Computed values

According to RPBE, a regular carbon-carbon bond close to the polar-face 4H-SiC/SiO$_2$ interface in model 4 (1.1 Å into the 4H-SiC from interface 1, the Si face, (0001), of 4H-SiC against SiO2, total charge 0, reaction: C-C + H2S → C-SH + H-C) (remark: one path at one site in one model; an end point may not be fully relaxed; the path dips below its end; not checked against measurements) has an energy of the final state relative to the neutral site alone and H2S in the gas of 4.05 eV.